DFT results

We ran ωB97X-D3(BJ) on the gas-phase reaction between B(CH₃)₃ and SiCl₂ yielding the insertion product CH₃B(CH₃)SiCl₂CH₃ and found that its q(B) (Hirshfeld, product) is 0.10 e and its q(Si) (Hirshfeld, product) is 0.30 e.

When the gas-phase reaction between BBr₃ and GeH₂ yielding the insertion product BBr₂GeH₂Br is calculated with ωB97X-D3(BJ), the q(B) (Hirshfeld, product) is 0.03 e and the q(Ge) (Hirshfeld, product) is 0.23 e.